DFT results

crystal & system & method & remark & lattice parameter a [Å] & b lattice parameter [Å] & cell parameter c [Å] \\
\hline
polar orthorhombic (Pca21) HfO2 with Co on 6.25% of the cation sites and compensating vacancies on 3.12% of the O sites & stress-free, one quasi-random Hf30Co2O62 cell & DFT-LDA & not checked against measurements & 5.164 & 4.969 & 5.016 \\